Computed values

Task: estimate the DFT-LDA result for a free-standing 2D crystal of Mo2 Se4 Te2 W1 (space group No. 8) (2L).
Answer: calculated band gap 0.8 eV